Calculated properties

trigonal HfSiC2 (P3m1), -0.5% uniaxial strain parallel to [0001]; PBEsol on HSE06 bands with spin–orbit coupling; μe along the stress axis at room temperature 141.9 cm²/(V s); μp at room temperature (isotropic average) 20.86 cm²/(V s); μh along the stress axis at room temperature 14.76 cm²/(V s); mean transverse hole mobility μh (⊥ loading axis, T = 300 K) 23.91 cm²/(V s)
2H-MoTe2, +0.5% uniaxial strain parallel to [11-20]; PBEsol on HSE06 bands with spin–orbit coupling; μe along the stress axis at room temperature 133.4 cm²/(V s); mean electron mobility transverse to the applied stress at room temperature 146.7 cm²/(V s); μp at room temperature (isotropic average) 82.96 cm²/(V s); μh along the stress axis at room temperature 102.8 cm²/(V s); mean transverse hole mobility μh (⊥ loading axis, T = 300 K) 73.04 cm²/(V s)